rVV10 gives monoclinic HgSn₂MgTe₄ (P2/m, no. 10) a density of states within about 0.2 eV of the Fermi energy of 0.301 states/eV per atom.
rMS-RPBEl gives orthorhombic CoIrRuNb (Pmmm, no. 47) (+0.8% biaxial strain in the (001) plane) a density of states within about 0.2 eV of the Fermi energy of 0.762 states/eV per atom, a ⟨vF⟩ of 4.206 10⁵ m/s, a strain energy of 2.485 meV/atom and a mean in-plane normal stress in the tension-positive convention of 3.739 GPa.
r2SCAN+SOC predicts that Sc3Se2S2 (C2/m) (+1% biaxial strain in the (001) plane) has a density of states within about 0.2 eV of the Fermi energy of 0.301 states/eV per atom.
PBEsol+SOC predicts that rhombohedral InTi₂N (R3m, no. 160) has a density of states within about 0.2 eV of the Fermi energy of 0.587 states/eV per atom and a ⟨vF⟩ of 2.564 10⁵ m/s.